Sc4Nb6Ge5As in P1, triclinic, middle pair
functional: DFT-r2SCAN
d_min(As–As): 4.055 angstrom

CdHg2STe2 in Cmc21, orthorhombic
functional: Stillinger-Weber (force field)
remark: without LO-TO splitting
top zone-centre optical mode: 348 cm-1

Al4AsP3 in Pm-3m, cubic
functional: DFT-PBEsol
remark: doubtful
density of electronic states g(E) within roughly 0.4 eV on either side of the Fermi level: 0.356 states/eV per atom

RhSn2 in I4/mcm, Zr substituting for Rh, 1 in 8
functional: DFT-PBEsol
remark: doubtful
substitution energy E_sub: 0.64 eV